With HSE, we obtain for the point defect Si_N (3-fold site) in SrN6 in Fddd, no. 70 (site fraction 1/36) (remark: doubtful: the cell isn't fully relaxed) a substitution energy E_sub of 2.9 eV.